First-principles data

We ran DFT-r2SCAN on Si substituting for Ni at the metastable form of the coincidence interface of Si-terminated NiSi2(111) with O-terminated α-quartz SiO2(0001) (0.88 nm² per antisite atom, 7:4 surface unit cells, rotation angle 19.1°, misfit strains of 2.4% and 2.4% taken up by SiO2) (remark: not checked against measurements; an idealized interface, with no sites tried inside the SiO2; the partner has distorted; the clean interface may be only metastable; the fracture surfaces are metastable; the conductor would break within itself first; the bare oxygen-rich face may have a lower form) and found that its surface segregation energy E_seg^surf relative to the antisite in bulk NiSi2, antisite on the NiSi2 fracture surface (negative if bound) is -3.84 eV.

We ran DFT-r2SCAN on Cl substituting for Ni at the metastable form of the coincidence interface of Si-terminated NiSi2(111) with N-terminated TiN(111) (A = 0.88 nm² per solute, coincidence lattice of 7:12 surface meshes, azimuthal rotation 10.9°, TiN strained by -2.8% and -2.8%) (remark: not checked against measurements; an idealized interface, with no sites tried inside the TiN; the clean interface may be only metastable; the fracture surfaces are metastable; a lower, rearranged form isn't counted; the conductor would break within itself first) and found that its ΔEFS of a substitutional solute, bulk NiSi2 site to NiSi2 fracture surface (negative if bound) is -5.47 eV.